At the PBE+D3 level, substitutional fluorine on the oxygen site (F_O) in CdO [Fm-3m] (sublattice concentration 1/16) (remark: doubtful) shows a substitution energy of -1.37 eV. At the PET-OMat-S+D3(BJ) (machine-learned potential) level, Bi substituting for Ge in MgGa2GeN4 [Pmm2] (under +2% of biaxial strain in the (001) plane (on the ordered crystal's own axes), 1 in 4) shows a substitution energy of 3.47 eV.